- the gas-phase dissociative ionization e⁻ + Ni(CO)3(NCMe) → Ni(CO)2(NCMe) + CO⁺ + 2 e⁻, NCMe: acetonitrile: ωB97M-V//ωB97X-D3(BJ) (remark: not checked against measurements) thermochemical threshold Eth(0 K) 15.11 eV
- gas-phase dissociative ionization e⁻ + AlMe2(OH2) → AlMe2⁺ + H2O + 2 e⁻: CCSD(T)//ωB97X-D3(BJ) (remark: not checked against measurements) thermochemical threshold Eth(0 K) 6.70 eV
- the gas-phase dissociative electron attachment e⁻ + TaO → Ta⁻ + O: PBE0-D3(BJ)//ωB97X-D3(BJ) (remark: not checked against measurements; includes a large, rough spin-orbit shift; an atom's spin-orbit lowering may be too small) thermochemical threshold Eth(0 K) 7.62 eV
- gas-phase DEA reaction NbOF₂ + e⁻ → NbOF⁻ + F: ωB97M-V//ωB97X-D3(BJ) (remark: not checked against measurements; a ground state's spin is unsure) thermochemical threshold Eth(0 K) 4.96 eV
- the gas-phase dissociative ionization e⁻ + Ir(C5Me5)(cod) → Ir(cod)⁺ + C5Me5 + 2 e⁻, cod: 1,5-cyclooctadiene: r2SCAN-D4//ωB97X-D3(BJ) (remark: not checked against measurements) thermochemical threshold Eth(0 K) 10.59 eV
- gas-phase dissociative ionization e⁻ + CoCp(CO)(NH3) → CoCp(NH3) + CO⁺ + 2 e⁻: PBE0-D3(BJ)//ωB97X-D3(BJ) (remark: not checked against measurements; the double hybrid and the other functionals disagree; a ground state's spin is unsure) thermochemical threshold Eth(0 K) 15.29 eV
- gas-phase dissociative ionization e⁻ + MoCl4(NEtMe) → MoCl4⁺ + NEtMe + 2 e⁻: ωB97M-V//ωB97X-D3(BJ) (remark: not checked against measurements) thermochemical threshold Eth(0 K) 10.68 eV
- gas-phase dissociative electron attachment e⁻ + ZrCl3(Me-amd) → ZrCl3⁻ + Me-amd, Me-amd: N,N'-dimethylacetamidinato: PBE0-D3(BJ)//ωB97X-D3(BJ) (remark: not checked against measurements; a ground state's spin is unsure) thermochemical threshold Eth(0 K) 3.34 eV
- gas-phase ion-pair formation e⁻ + Al(CH2SiMe3)Cl2 → AlCl2⁻ + CH2SiMe3⁺ (rearranged) + e⁻: ωB97M-V//ωB97X-D3(BJ) (remark: not checked against measurements) thermochemical threshold Eth(0 K) 7.68 eV
- the gas-phase dissociative ionization e⁻ + GaMe2(nPr) → GaMe(nPr)⁺ + CH3 + 2 e⁻: ωB97M-V//ωB97X-D3(BJ) (remark: not checked against measurements) thermochemical threshold Eth(0 K) 8.96 eV
- gas-phase dissociative ionization e⁻ + Au(PMe3) → Au⁺ + PMe3 + 2 e⁻: B2GP-PLYP-D3(BJ)//ωB97X-D3(BJ) (remark: not checked against measurements) thermochemical threshold Eth(0 K) 10.71 eV
- gas-phase DEA reaction SiFClBr₂ + e⁻ → SiFClBr⁻ + Br: r2SCAN-D4//ωB97X-D3(BJ) (remark: not checked against measurements) thermochemical threshold Eth(0 K) 1.22 eV
- gas-phase dissociative ionization e⁻ + BCl(NEtMe) → B(NEtMe)⁺ + Cl + 2 e⁻: PBE0-D3(BJ)//ωB97X-D3(BJ) (remark: not checked against measurements) thermochemical threshold Eth(0 K) 11.75 eV
- electron-induced loss of a singly charged fluorine cation from gas-phase BrF₄ leaving neutral BrF₃ and 2 free electrons: ωB97M-V//ωB97X-D3(BJ) (remark: not checked against measurements) thermochemical threshold Eth(0 K) 18.50 eV
- dissociative electron attachment to gas-phase GaBr₂I yielding Br⁻ and GaBrI: CCSD(T)//ωB97X-D3(BJ) (remark: not checked against measurements) thermochemical threshold Eth(0 K) 0.21 eV
- gas-phase dissociative ionization e⁻ + SnMeBr3 → SnBr3⁺ + CH3 + 2 e⁻: ωB97M-V//ωB97X-D3(BJ) (remark: not checked against measurements) thermochemical threshold Eth(0 K) 11.05 eV
- gas-phase electron-impact dissociative ionization e + SeO₂F₂ → SeOF₂⁺ + O + 2e: ωB97M-V//ωB97X-D3(BJ) (remark: not checked against measurements; unsure, as CCSD(T) disagrees) thermochemical threshold Eth(0 K) 13.82 eV
- gas-phase dissociative ionization e⁻ + YCp2 → YCp⁺ + Cp + 2 e⁻: B2GP-PLYP-D3(BJ)//ωB97X-D3(BJ) (remark: not checked against measurements) thermochemical threshold Eth(0 K) 9.76 eV
- gas-phase electron-impact dissociative ionization e + RuFCl → RuF⁺ + Cl + 2e: B2GP-PLYP-D3(BJ)//ωB97X-D3(BJ) (remark: not checked against measurements) thermochemical threshold Eth(0 K) 12.44 eV
- the gas-phase dissociative electron attachment e⁻ + AlO2 → AlO + O⁻: r2SCAN-D4//ωB97X-D3(BJ) (remark: not checked against measurements) thermochemical threshold Eth(0 K) 2.54 eV
- electron-induced loss of a singly charged chlorine cation from gas-phase TaCl₃I leaving neutral TaCl₂I and 2 free electrons: CCSD(T)//ωB97X-D3(BJ) (remark: not checked against measurements; a ground state's spin is unsure) thermochemical threshold Eth(0 K) 17.29 eV
- electron-induced loss of a singly charged oxygen cation from gas-phase TeOF₃ leaving neutral TeF₃ and 2 free electrons: CCSD(T)//ωB97X-D3(BJ) (remark: not checked against measurements) thermochemical threshold Eth(0 K) 16.49 eV
- gas-phase dissociative electron attachment e⁻ + MoCl3(NMe2) → MoCl3 + NMe2⁻: ωB97M-V//ωB97X-D3(BJ) (remark: not checked against measurements) thermochemical threshold Eth(0 K) 2.30 eV
- ionizing electron–Ru(CO)(NH₃) collision in the gas phase that yields the Ru(CO) cation, a neutral NH₃ fragment and 2 free electrons: r2SCAN-D4//ωB97X-D3(BJ) (remark: not checked against measurements) thermochemical threshold Eth(0 K) 9.04 eV
- the gas-phase dissociative electron attachment e⁻ + CrO2H(OiPr) → CrO2H + OiPr⁻: r2SCAN-D4//ωB97X-D3(BJ) (remark: not checked against measurements; the double hybrid and the other functionals disagree) thermochemical threshold Eth(0 K) 2.27 eV
- gas-phase dissociative ionization e⁻ + Ta(NtBu)(NH2) → Ta(NH2) + NtBu⁺ (rearranged) + 2 e⁻: ωB97M-V//ωB97X-D3(BJ) (remark: not checked against measurements) thermochemical threshold Eth(0 K) 11.73 eV
- the gas-phase dissociative ionization e⁻ + Bi(NMe2) → Bi⁺ + NMe2 + 2 e⁻: r2SCAN-D4//ωB97X-D3(BJ) (remark: not checked against measurements; a ground state's spin is unsure; an atom's spin-orbit lowering may be too small) thermochemical threshold Eth(0 K) 8.92 eV
- gas-phase dissociative ionization e⁻ + SnCpCl3 → SnCpCl2⁺ + Cl + 2 e⁻: r2SCAN-D4//ωB97X-D3(BJ) (remark: not checked against measurements) thermochemical threshold Eth(0 K) 10.92 eV
- the gas-phase dissociative electron attachment e⁻ + NtBu → (CH3)2CN⁻ + CH3, parent molecule: tert-butylnitrene: PBE0-D3(BJ)//ωB97X-D3(BJ) (remark: not checked against measurements) thermochemical threshold Eth(0 K) 0.44 eV
- gas-phase ion-pair formation e⁻ + PtMe(cod) → PtMe⁻ + cod⁺ + e⁻, cod: 1,5-cyclooctadiene: r2SCAN-D4//ωB97X-D3(BJ) (remark: not checked against measurements) thermochemical threshold Eth(0 K) 9.20 eV
- gas-phase dissociative ionization e⁻ + AlMe2(nBu) → AlMe(nBu) + CH3⁺ + 2 e⁻: CCSD(T)//ωB97X-D3(BJ) (remark: not checked against measurements) thermochemical threshold Eth(0 K) 13.36 eV
- TaCl₅-loss channel in gas-phase electron ionization of (TaCl₅)2 yielding TaCl₅⁺ and 2 electrons: r2SCAN-D4//ωB97X-D3(BJ) (remark: not checked against measurements) thermochemical threshold Eth(0 K) 10.69 eV